Calculated properties

Sr5InAl5 in P-6m2 | r²SCAN | interband ε2 at 3 eV 10 | interband ε2 at 5 eV 4.4
Rb3YSc2Te6 in #12 | r2SCAN+rVV10 | Te 5p orbital occupancy per atom 4.9 | band center ε_5p − E_VBM of occupied Te states -1.91 eV
VRu3 in #25 | r²SCAN | average Bader volume of V 9.4 Å3 | average Bader volume of Ru 14.8 Å3
AgBi2NbO6 in #14 | r²SCAN | V/N 15 A^3/atom
Sc4SnN2S in #187 | r²SCAN | Sc 3d orbital occupancy per atom 1.7 | band center ε_3d − EF of occupied Sc states -2.99 eV | Sn 5s orbital occupancy per atom 1.5 | band center ε_5s − EF of occupied Sn states -7.48 eV | Sn 5p orbital occupancy per atom 2.9 | band center ε_5p − EF of occupied Sn states -2.85 eV
ordered Hf0.8Ti0.2Rh in #123 | r²SCAN | Hf 5d PDOS at EF (states/eV/Hf atom) 0.74 | Ti 3d PDOS at EF (states/eV/Ti atom) 1.34 | Rh 4d PDOS at EF (states/eV/Rh atom) 0.67
MgNb3Co8 in #156 | r²SCAN | nearest-neighbour Co–Co distance 2.36 Å | nearest-neighbour Nb–Co distance 2.79 Å | nearest-neighbour Mg–Co distance 2.80 Å
WMo2 in #69 | r²SCAN | reflectance (λ = 450 nm) 59 % | reflectance (λ = 550 nm) 58 % | reflectance (λ = 633 nm) 58 % | reflectance (λ = 650 nm) 58 %